Calculated properties

DFT (PBEsol) run on ErMg3 in Pm-3m finished: cell volume per atom = 24 Å³ per atom
r2SCAN meta-GGA run on mercury arsenide (HgAs2) in I4122 finished: cell volume per atom = 26 Å³ per atom
r2SCAN meta-GGA run on calcium magnesium tungsten oxide (Ca3Mg3W2O12) in R3 finished: cell volume per atom = 11 Å³ per atom
r2SCAN+rVV10 run on ordered BiBr1.5Cl1.5 in P-3 finished: cell volume per atom = 30 Å³ per atom
r2SCAN+rVV10 run on SrS7O22 in P1 finished: cell volume per atom = 14 Å³ per atom
DFT (PBE) run on Ba-Au-Zn compound Ba2Au3Zn in P-6m2 finished: cell volume per atom = 29 Å³ per atom
r2SCAN meta-GGA run on titanium aluminum carbide (Ti2Al7C) in R-3m finished: cell volume per atom = 15 Å³ per atom
r2SCAN+D4 run on Rh-Pt-Bi compound RhPt2Bi3 in P3m1, spin-paired calculation finished: cell volume per atom = 23 Å³ per atom
r2SCAN meta-GGA run on Sr-Tl-Pb compound Sr6TlPb in Pmm2, spin-paired calculation finished: cell volume per atom = 41 Å³ per atom
r2SCAN meta-GGA run on BeSrPF in P4/nmm finished: cell volume per atom = 16 Å³ per atom
r2SCAN meta-GGA run on CuAsO3 in R3c, spin-paired calculation finished: cell volume per atom = 11 Å³ per atom
r2SCAN+rVV10 run on In2IBr in P4/mmm finished: cell volume per atom = 33 Å³ per atom
rev-vdW-DF2 run on Li3PbF6 in R3 finished: cell volume per atom = 11 Å³ per atom
r2SCAN+rVV10 run on BiSbBr2F4 in P1 finished: cell volume per atom = 19 Å³ per atom
r2SCAN meta-GGA run on barium mercury germanide (Ba5HgGe2) in I4/mcm finished: cell volume per atom = 41 Å³ per atom
r2SCAN meta-GGA run on La-Sn compound LaSn2 in Cmmm finished: cell volume per atom = 30 Å³ per atom